Computed values

Formula & System & Theory & Remark & Isotropic ²⁷Al hyperfine coupling a [MHz] & Axial ²⁷Al hyperfine coupling b (A∥ = a + 2b) [MHz] \\
\hline
α-Al$_2$O$_3$ & point defect $\mathrm{Ta_{i}}$, charge 0, spin 1/2, about C1 symmetry, nucleus: Al with 6 O at 1.83 to 2.05 Å, 2.96 Å from the atom with the most spin & PBEsol on HSE06 geometries & the isotropic part lacks core polarization & 25.1 & 0.60 \\
wurtzite AlN & $\mathrm{Zn_{Al}}$-$\mathrm{Zr_{Al}}$ pair, charge -1, spin 1/2, about Cs symmetry, nucleus: Al with 4 N at 1.84 to 1.90 Å, 3.26 Å from the atom with the most spin, mean of 2 alike & HSE06 & the isotropic part lacks core polarization & 14.0 & 1.17 \\